Computed values

Formula	System	Method	Si-F distance at the transition state (a bond that the reaction forms) [Å]	O-H distance at the transition state (a bond that the reaction forms) [Å]	N-H distance at the transition state (a bond that the reaction forms) [Å]	Fluorine–hydrogen separation in the transition state for the bond that breaks [Å]	Oxygen–hydrogen separation in the transition state for the bond that breaks [Å]	TS imaginary frequency (lower bound) [cm⁻¹]
β-Si3N4(0001) with 6.0 Si-H and 6.0 NH per nm²	etch step (*N)2(*NH)SiH + HF(g) + H2O(g) → (*N)2SiHF···*NH2 + H2O(g) (HF adding across the Si-N back bond (to *NH), with H2O as the proton's relay), in-plane cell area of 1.50 nm²	r2SCAN+rVV10	2.01	1.05	1.41	1.41	1.17	801